{"compound": "Si(100)-(2×1), with one F on each dimer atom", "system": "etch step (*Si)2(*SiF)SiF + HF(g) → (*Si)(*SiF)SiF2 + *SiH (HF breaking the Si-Si back bond; doped with As; As in place of a subsurface Si, two bonds from the site), 1.18 nm² cell", "method": "transition-state theory on RPBE//r2SCAN+rVV10", "remark": "r2SCAN+rVV10 missed its lab check on barriers; a state is metallic, and so sensitive to the k-mesh; for very heavy doping, and the dopant's effect is uncertain by about 0.1 eV", "log10 of the rate of crossing the barrier in s⁻¹ (from the gas at 1 Torr, per free site, 25 °C)": -22.2, "log10 of the rate of crossing the barrier in s⁻¹ (from the gas at 1 Torr, per free site, 250 °C)": -11.3, "log10 of the rate of crossing the barrier in s⁻¹ (from the gas at 1 Torr, per free site, 600 °C)": -5.4}
{"compound": "α-cristobalite SiO2(101) with 4.9 single silanols per nm²", "system": "reaction O-SiMe3* + H → O-SiMe2(CH2)* + H2 (hydrogen abstraction by a radical; following O-H* + SiMe3(NMe2) → O-SiMe3* + HNMe2; the grafted Si is bonded to one O of the surface), 1.63 nm² cell", "method": "transition-state theory on ωB97M-V//r2SCAN+rVV10", "remark": "not checked against measurements", "log10 of the rate of crossing the barrier in s⁻¹ (from the gas at 1 Torr, per free site, 100 °C)": -0.4, "log10 of the rate of crossing the barrier in s⁻¹ (from the gas at 1 Torr, per free site, 200 °C)": 0.8, "log10 of the rate of crossing the barrier in s⁻¹ (from the gas at 1 Torr, per free site, 300 °C)": 1.6, "log10 of the rate of crossing the barrier in s⁻¹ (from the gas at 1 Torr, per free site, 400 °C)": 2.2}